First-principles data

[DFT (r2SCAN)] La2ThGe2 (space group P4/mbm), (100) surface, another cut: specific surface energy = 1.10 J/m2